Calculated properties

formula, system, method, remark, "classical thermal barrier for electron capture from the 1D configuration-coordinate model, starting charge state +1 [eV]", Marcus barrier for conduction-band electron capture by the +1 charge state [eV]
m-HfO₂, "O-site vacancy neighboring a F-on-O substitution, on the O site with 4 Hf neighbours at a mean 2.20 Å and the O site with 3 Hf neighbours at a mean 2.08 Å, net spin 0 μB at charge +1 and 1 μB at charge 0", DFT-r2SCAN, "from an extrapolated curve; such barriers missed their lab check, and real ones can be far lower", 0.02, 0.03